DFT results

crystal, system, method, Rh-O distance (reacting bond in the first reactant) [Å], Rh-O Mayer bond order (reacting bond in the first reactant), Hirshfeld charge on the Rh in the first reactant [e], B-Cl distance (reacting bond in the second reactant) [Å], B-Cl Mayer bond order (reacting bond in the second reactant), Hirshfeld charge on the B in the second reactant [e]
Rh(acac)(COD) + BCl3 → Rh(COD)Cl + BCl2OC(CH3)(CHC(CH3)(O)) (gas phase), "acac: acetylacetonate, cod: 1,5-cyclooctadiene", ωB97X-D3(BJ), 2.05, 0.70, 0.34, 1.74, 1.33, 0.16